First-principles data

interstitial Zn in amorphous ZrSiO4, total cell charge 0, mean over cells of the lowest-energy site by r2SCAN (remark: a learned potential made the glass) → Bader charge on the Zn atom 0.53 e, M_tot 0.0 μB
β-gallium oxide [C2/m], complex formed by a sulfur-for-oxygen substitution and a zinc-for-gallium substitution (S_O–Zn_Ga), charge +3, on the Ga site with 6 O at 1.94 to 2.08 Å and the O site with 4 Ga at 1.87 to 2.07 Å, atom: Zn with 4 O at 1.86 to 2.23 Å and 1 S at 2.31 Å, part of the defect by r2SCAN → net Bader charge on Zn in the ground state 1.26 e
vanadium nitride [P-6m2], zinc-for-nitrogen substitution (Zn_N) by r2SCAN (remark: a structure wasn't relaxed in its final electronic state) → Bader charge on Zn -0.35 e, μ(Zn) 0.25 μB, relaxation volume 12.0 Å³, minimum Zn-V distance 2.22 Å, minimum Zn-N distance 2.63 Å
Zn on Ti's site in amorphous TiB2, mean over sites by r2SCAN (remark: a learned potential made the glass) → Bader charge on the Zn atom 0.44 e, volume assigned to zinc by Bader partitioning of the charge density 11.7 Å³, magnetic moment per Zn atom 0 μB, dNN of Zn 2.22 Å
zincite (zinc oxide), complex formed by a silver-for-zinc substitution and a zinc monovacancy (Ag_Zn–V_Zn), defect charge of -1 by r2SCAN → mean QTAIM charge q(Zn) of 2 atoms 3.4 Å from the centre of the defect 1.27 e, mean QTAIM charge q(Zn) of 3 atoms 3.8 Å from the centre of the defect 1.28 e, Bader charge on a single Zn atom at 4.2 Å from the defect centre 1.27 e, Bader charge on a single Zn atom at 4.3 Å from the defect centre 1.27 e, Bader charge on a single O atom at 5.8 Å from the defect centre -1.28 e
Ni3Si [Pm-3m], Zn on Ni's site by r2SCAN → Bader charge on Zn 0.27 e, μ(Zn) 0 μB, relaxation volume 3.0 Å³, minimum Zn-Ni distance 2.44 Å, minimum Zn-Si distance 2.57 Å
Nb4N3 [I4/mmm], interstitial zinc atom (Zn_i) by r2SCAN → Bader charge on Zn -0.89 e, μ(Zn) 0 μB, relaxation volume 12.5 Å³, minimum Zn-Nb distance 2.36 Å
sapphire (alumina), complex formed by a carbon-for-oxygen substitution and a zinc-for-aluminum substitution (C_O–Zn_Al), charge +1, atom: Zn with 5 O at 1.86 to 2.32 Å and 1 C at 2.01 Å, part of the defect by r2SCAN → net Bader charge on Zn in the ground state 1.26 e